{"compound": "α-cristobalite SiO2(101) slab with 4.9 single Si–OH groups per square nanometer of surface", "system": "reaction O-AlMeCl* + N2H4 → O-AlCl(NHNH2)* + CH4 (co-reactant's ligand exchange; following O-H* + AlMe2Cl → O-AlMeCl* + CH4; the grafted Al is bonded to one O and one OH of the surface), 1.63 nm² supercell", "method": "transition-state theory on HSE06-D3(BJ)//r2SCAN+rVV10 with a ωB97M-V cluster correction", "remark": "r2SCAN+rVV10 missed its lab check on barriers; a lower path may exist", "base-10 logarithm of the forward reaction rate (s⁻¹ per vacant site) for the gaseous reactant at 1 Torr and 300 °C": -1.0, "base-10 logarithm of the forward reaction rate (s⁻¹ per vacant site) for the gaseous reactant at 1 Torr and 400 °C": -0.7, "log10 k for the surface reaction of the adsorbed reactant (k in s⁻¹, 100 °C)": -7.1, "log10 k for the surface reaction of the adsorbed reactant (k in s⁻¹, 200 °C)": -3.1, "log10 k for the surface reaction of the adsorbed reactant (k in s⁻¹, 300 °C)": -0.5, "log10 k for the surface reaction of the adsorbed reactant (k in s⁻¹, 400 °C)": 1.3}
{"compound": "bare Ge(111), with adatoms and rest atoms (2×2)", "system": "etch step COF2(g) → COF (on 1 Ge) + F (on 1 Ge) (COF2 breaking its C-F bond), 1.66 nm² cell", "method": "transition-state theory on HSE06-D3(BJ)//r2SCAN+rVV10", "remark": "not checked against measurements; other bonds change too", "base-10 logarithm of the reaction rate in s⁻¹ per unoccupied site, starting from the gaseous reactant at 1 Torr and 25 °C": -1.7, "base-10 logarithm of the reaction rate in s⁻¹ per unoccupied site, starting from the gaseous reactant at 1 Torr and 250 °C": -0.4, "base-10 logarithm of the reaction rate in s⁻¹ per unoccupied site, starting from the gaseous reactant at 1 Torr and 600 °C": 0.5}
{"compound": "H:Si0.5Ge0.5(100)-2×1 (two H per dimer, one on each atom)", "system": "reaction Si-H* + InMe3 → Si-InMe2* + CH4 (ligand exchange on a hydrogen-ended surface), 1.22 nm² surface cell", "method": "transition-state theory on rev-vdW-DF2//r2SCAN+rVV10", "remark": "not checked against measurements; one random arrangement of the alloy", "log₁₀ of the rate of crossing the barrier from the gas, per free site, in s⁻¹, at p = 1 Torr and T = 100 °C": -8.2, "log₁₀ of the rate of crossing the barrier from the gas, per free site, in s⁻¹, at p = 1 Torr and T = 200 °C": -6.5, "log₁₀ of the rate of crossing the barrier from the gas, per free site, in s⁻¹, at p = 1 Torr and T = 300 °C": -5.4, "log₁₀ of the rate of crossing the barrier from the gas, per free site, in s⁻¹, at p = 1 Torr and T = 400 °C": -4.5, "log10 k (s⁻¹) for barrier crossing from the adsorbed state, 100 °C": -0.9, "log10 k (s⁻¹) for barrier crossing from the adsorbed state, 200 °C": 2.0}
{"compound": "β-Si3N4(0001) slab with 6.0 NH2 and 6.0 NH surface sites per nm²", "system": "reaction N-H* + GeF4 → N-GeF3* + HF (first ligand exchange), 1.50 nm² supercell", "method": "transition-state theory on HSE06-D3(BJ)//r2SCAN+rVV10 with a ωB97M-V cluster correction", "remark": "r2SCAN+rVV10 missed its lab check on barriers", "base-10 logarithm of the forward reaction rate (s⁻¹ per vacant site) for the gaseous reactant at 1 Torr and 400 °C": 4.4, "log10 k for the surface reaction of the adsorbed reactant (k in s⁻¹, 100 °C)": 0.8, "log10 k for the surface reaction of the adsorbed reactant (k in s⁻¹, 200 °C)": 3.4, "log10 k for the surface reaction of the adsorbed reactant (k in s⁻¹, 300 °C)": 5.1, "log10 k for the surface reaction of the adsorbed reactant (k in s⁻¹, 400 °C)": 6.3}